{"formula": "(110) Pb4 Se5 Sn1 surface", "sg": "I4/mmm, No. 139", "case": "12.1 Å film", "xc": "DFT (LDA)", "remark": "doubtful: it includes the strain energy of another functional's geometry", "γ_surf [J m-2]": 0.25}
{"formula": "Bi1 Ge1 Sb1 Te4", "sg": "R3m, No. 160", "case": "two-dimensional (2D) nanosheet, 2 layers", "xc": "DFT (LDA)", "remark": "doubtful", "E_vac − E_VBM [eV]": 4.44}
{"formula": "Mg1 O2 Zn1", "sg": "P-3m1, No. 164", "xc": "DFT-PBEsol", "unit-cell parameter a [Å]": 3.001, "c [Å]": 14.69}
{"formula": "(11-20) Mo1 Os1 surface", "sg": "P-6m2, No. 187", "case": "9.6 Å film", "xc": "DFT-PBEsol", "γ_surf [J m-2]": 3.21}
{"formula": "TaRuCo2", "sg": "P4/mmm", "case": "neutral Ru-on-Ta antisite, 32-atom cell", "xc": "DFT-PBEsol", "density of states N(E) averaged over approximately EF ± 0.4 eV [states/eV per atom]": 1.087}
{"formula": "F8 Sn1 Ti1", "sg": "Cmmm, No. 65", "xc": "PBE+D3(BJ)", "average volume per atom [Å^3/atom]": 13.2}
{"formula": "VPt3", "sg": "Pm-3m", "case": "Ta substituting for V, 1 in 8", "xc": "DFT-PBE", "unit-cell parameter a [Å]": 3.931, "average bond length at the dopant site (12 nearest neighbors) [Å]": 2.785, "change in cell volume per atom [%]": 0.930}
{"formula": "Ge1 O8 Pb2 Si1", "sg": "C2/m, No. 12", "xc": "DFT-r2SCAN", "remark": "doubtful", "average volume per atom [Å^3/atom]": 11.2}
{"formula": "Ni2B", "sg": "I4/mcm", "case": "(101) surface, 8.0 Å film", "xc": "DFT-PBEsol", "γ_surf [J m-2]": 2.68}
{"formula": "(11-20) Au2 Ba1 surface", "sg": "P6/mmm, No. 191", "case": "7.2 Å film", "xc": "DFT-PBEsol", "mean distance to the closest neighbouring atom [Å]": 2.940, "film thickness (nucleus to nucleus) [Å]": 4.703, "shortest interatomic distance [Å]": 2.730}
{"formula": "SnC (tin monocarbide)", "sg": "Pnnm, No. 58", "case": "point defect As(Sn), 6.25% As", "xc": "DFT-PBEsol", "density of states N(E) averaged over approximately EF ± 0.4 eV [states/eV per atom]": 0.157}
{"formula": "(010) Al2 Pt1 Ta1 surface", "sg": "Pmc2_1, No. 26", "case": "5.7 Å film", "xc": "DFT-PBEsol", "density of states N(E) averaged over approximately EF ± 0.2 eV [states/eV per atom]": 1.087}